Simulation summary

At the PBEsol on r²SCAN geometries level, Zn impurity in tantalum [#229] (remark: the same calculation in r2SCAN missed its lab check) shows an equilibrium Ea for interstitial diffusion, from the ground-state site of 3.86 eV.

At the DD-r²SCAN level, a nearest-neighbor Al_Si–Al_Si pair in 3C-silicon carbide (in its lowest form at each charge) (remark: the pair may not be bound; not checked against measurements) shows a lowest principal value of the elastic dipole tensor for q = -2, EF = E_VBM (positive = expansive) of 11.0 eV, an intermediate principal component of the defect elastic dipole in charge state -2, Fermi energy at the valence-band maximum, positive for a defect that expands the host of 11.8 eV and a largest eigenvalue of the defect force-dipole tensor at charge -2, with the Fermi level at the valence band edge (positive when the defect expands the lattice) of 12.1 eV.

At the r²SCAN on HSE06 geometries level, Ga on Al's site next to a vacancy of N in wurtzite AlN [P63mc] (charge +2, spin 1/2, about Cs symmetry, nucleus: N with 4 Al at 1.84 to 1.92 Å, 3.71 Å from the atom with the most spin, mean of 2 alike) shows a ¹⁴N quadrupole coupling constant e²qQ/h of 0.47 MHz and a site spin magnetisation (Voronoi-cell integration) of 0.031 electrons.

At the DD-r²SCAN level, a nearest-neighbor As_N–Vac_N pair in gallium nitride (net spin 0 μB at charge +3 and 1 μB at charge +2, in a metastable form at charge +2) (remark: one charge is never the lowest (negative U); from an extrapolated curve; such barriers missed their lab check, and real ones can be far lower) shows a classical electron capture barrier at charge +3 from the configuration coordinate diagram of 1.34 eV.

At the LAK with a full core hole on r²SCAN geometries level, an O atom (neighbours Ga at 1.81 Å (which has 4 O), Zn at 1.98 Å (5 O), In at 2.09 Å (5 O); 2.96 Å from the defect) at an O vacancy (charge +2; the missing O was bonded to 3 In and 1 Ga; nearest metals Ga at 2.1 Å, In at 2.3 Å, In at 2.4 Å, In at 2.8 Å and Zn at 2.9 Å) in amorphous In-Ga-Zn oxide (In:Ga:Zn = 3:2:1) (1 eV broadening, energy scale calibrated to ZnO's measured peak) (remark: not checked against measurements; a learned potential made the glass; includes a lasting rearrangement of the glass) shows a σ_peak (O K-edge absorption, 1st of 3 peaks) of 0.96 Mb, an absolute height of the 2nd of 3 peaks in the oxygen K-edge absorption spectrum of 0.75 Mb and an O K-edge absorption cross section at the 3rd of 3 peaks of 0.36 Mb.

At the rev-vdW-DF2 level, solid Ti(C11H19N2)3(C2H2N3) (C11H19N2 has SMILES CC(C)(C)c1cc(C(C)(C)C)[n-]n1, C2H2N3 has SMILES c1nc[n-]n1) (molecular crystal, space group P21/c, 4 formula units per primitive cell) shows a calculated density of 1.150 g cm⁻³ and a lattice parameter along the unique axis of 19.067 Å.

According to transition-state theory with Eckart tunneling on ωB97M-V//ωB97X-D3(BJ), the gas-phase silylation Cu(iPr-amd) + Si2Cl6 → Cu(SiCl3) + SiCl3N(C(CH3)(NCH(CH3)2))(CH(CH3)2) (iPr-amd: N,N'-diisopropylacetamidinate) (remark: not checked against measurements; in ωB97M-V at 300 °C it's limited by collisions, so only an upper bound; overstated, as the saddle lies below the reactants; the pair may be trapped as a complex) has a log₁₀[k∞(100 °C)/(cm³ molec⁻¹ s⁻¹)] of -9.7, a log₁₀[k∞(200 °C)/(cm³ molec⁻¹ s⁻¹)] of -9.6, a log₁₀[k∞(300 °C)/(cm³ molec⁻¹ s⁻¹)] of -9.6 and a log₁₀[k∞(400 °C)/(cm³ molec⁻¹ s⁻¹)] of -9.6.

At the HSE06 hybrid DFT level, an As atom (bonded to 1 Si at 2.34 Å, 1 Ga at 2.54 Å and 1 In at 2.73 Å; bonded to the added Si; 0.6 Å into the In0.5Ga0.5As from the interface) at a Ga dangling bond (backed by three As) with Si in place of the Ga (charge +2; 1.4 Å into the In0.5Ga0.5As from the interface) in a stack of Al₂O₃ on (110) In₀.₅Ga₀.₅As (remark: one small model of the interface; the alloy is an ordered stand-in) shows an As IAO charge (ground state) of -0.22 e.

According to ωB97M-V//r²SCAN+rVV10, the reaction Y(CH3)3* → Y(CH3)3(g) at the added Y atom (originally bonded to 6 F) on YF₃(010) surface with one added formula unit of YF₃ (1.66 nm² cell) (remark: not checked against measurements) has a desorption energy of the volatile etch product of 2.67 eV.

At the r²SCAN+rVV10 level, a free-standing (101) film of 8 cation layers cut from polar orthorhombic (Pca21) ZrO2 (polar axis c, with 2 × (F⁻ added on the positive face and O replaced by F on the negative face) per 37 Å² cell) (remark: not checked against measurements; includes the effect of the field from its faces' net charge; the bare film is only metastable) shows an energy change relative to the clean slab per surface charge pair added, with HF uptake and H₂O release (negative if favourable) of -3.252 eV.

According to r²SCAN on r²SCAN+rVV10 geometries, one He atom in La₂Si₂O₇ in non-crystalline form (at one cell's bottleneck, in a ring of 2 La, 2 Si and 4 O atoms, centred 1.91 Å from the nearest atom of the undisturbed glass, closest contact He to O 2.24 Å) (remark: not checked against measurements; a learned potential made the glass) has an energy barrier for permeation from the gas phase to the highest saddle point on the most favourable path through the glass of 1.03 eV and a diffusion activation energy ED (maximum along the most favourable pathway through the glass, measured from the most stable site) of 0.92 eV.

At the r²SCAN-D4/SMD//B3LYP-D4 level, the aqueous cleavage of the Hf-N bond of Hf(NH2)3-NHHf(NH2)3 (a cluster model of a nitrogen-rich nitride of Hf) by H3PO4 (3 further explicit waters, etchant at 1 mol/L, a path on which the metal first binds the new group) (remark: this method missed its lab check; the change with temperature is unreliable; the metal has fewer neighbors than in many solids, so may react far more easily than its film; the metal may hold too few waters; ωB97M-V's barriers on metals are below measured ones; forms with a further bridge, which can be much lower, were left out) shows a common logarithm of the transition-state theory (TST) rate per bond per second in 1 molar etchant at 80 °C of 2.4 and a common logarithm of the transition-state theory (TST) rate per bond per second in 1 molar etchant at 160 °C of 4.4.

According to r2SCAN meta-GGA, antipolar orthorhombic (Pbca) ZrO2 with Ca on 6.25% of the cation sites and compensating vacancies on 3.12% of the O sites (clamped to the polar phase's (001) plane at +2% biaxial strain, in its own lowest orientation, one quasi-random Zr30Ca2O62 cell) (remark: not checked against measurements; the polar phase is strongly distorted) has a ΔE vs. polar Pca21 film of -32.6 meV per formula unit.

At the PBEsol ΔSCF on r²SCAN+rVV10 geometries level, a surface Si atom (bonded to H, Si and Ge, and to F of the adsorbate; level with the adsorbate-free surface's top heavy atom) beside reacted SF4 (split into F3S (on Ge) and F (on Si)) on (100)-oriented Si₀.₅Ge₀.₅ in the 2×1 dimer reconstruction with one chemisorbed H at every dimer atom (coverage 0.82 per nm²) (remark: its lab check passed, but had no case like this; one random arrangement of the alloy; other products may be lower) shows a Si 2p3/2 core ionization energy (relative to the vacuum level of the surface with no adsorbate, calibrated using one experimental peak) of 105.19 eV and a Si 2p3/2 relative binding energy (substrate line set to zero) of 1.11 eV.

According to r2SCAN meta-GGA, Cᵢ migration in tantalum nitride [#189] (at rest C takes a site of N and pushes that atom out, at the highest saddle for diffusion in three dimensions, C next to 1 N) has a vibrational quantum of C for the lower of two modes orthogonal to the reaction coordinate (rigid host) of 100 meV and an energy ħω of the higher of the two C modes transverse to the diffusion path (frozen lattice) of 121 meV.

At the GGA-PBEsol level, W randomly substituted for Al in aluminum [#225] (2.9 per 100 lattice sites) shows a typical W–W nearest-neighbor distance of 4.33 Å, a typical dNN(W→Al) of 2.74 Å and a typical Al–Al nearest-neighbor distance of 2.80 Å.